Nb3Tc (Fm-3m), (211) surface; DFT-r2SCAN; electron work function 3.80 eV
La7Ti8RuSb8O48 (C2); r²SCANh; ΔH_f -2.72 eV/atom
tetragonal Ag4CuF5 (I4/m); DFT-r2SCAN; ρ_calc 6.97 g/cm³; energy relative to competing phases 12 meV/atom; cohesive energy of the solid 3.24 eV/atom; density of states at the Fermi level 0.16 per eV per atom
monoclinic SiSeS (P2_1/c), vanadium replacing Si; the study of a defect (r²SCAN+rVV10, against HSE06's band edges); ΔE_f of the defect at midgap under optimal growth conditions for its formation 1.04 eV
tetragonal LaAgSb2 (P4/nmm); the RPA on formation and cohesion (on r²SCAN's orbitals); ΔE_f^RPA -0.80 eV/atom
(111) alpha-cristobalite silicon(IV) oxide surface; DFT-r2SCAN (remark: perhaps lowered by a distortion); surface formation energy 2.07 J/m2; vs expt.: SiO2 (amorphous): mean surface energy 0.27 J/m² (surface enthalpy)
(111) orthorhombic CuPdO2 surface (Pmna); DFT-r2SCAN; E_ads(H) from r2SCAN -1.076 eV
monoclinic LiSb3O8 (C2/c); DFT-r2SCAN; shear modulus G 81.5 GPa; Young's modulus 204 GPa
FeSi-type RuGe; a search for surface states (r²SCAN) (remark: may differ on a face or cut of like energy); calculated energy range of the band gap covered by surface states 0.18 eV
(210) monoclinic Cu2Al2Te3Se surface (C2); r²SCAN+rVV10; surface formation energy 0.58 J/m2
(112) monoclinic Pd6CuSb surface (C2/m); DFT-r2SCAN; electron work function 4.93 eV
tetragonal CaFeO2 (P-42_1m); DFT-r2SCAN (remark: without LO-TO splitting); highest-frequency Γ mode without LO–TO splitting 645 cm⁻¹
monoclinic Ge11SiN16 (Pm); r²SCANh; calculated band gap with SOC 3.79 eV; ρ_calc 5.17 g/cm³; energy relative to competing phases 3 meV/atom
hexagonal Ti4In3 (P6_3/m); DFT-r2SCAN; bulk modulus B_0 94 GPa
monoclinic C6N4 (ethenetetracarbonitrile) (P2_1/c), (010) surface; r²SCAN+rVV10; surface formation energy 0.18 J/m2
(110) zinc blende aluminum monophosphide surface; HSE06, as a correction to r²SCAN+rVV10; ionisation potential at the HSE06 level 6.19 eV; EA (HSE06, most stable surface) 3.92 eV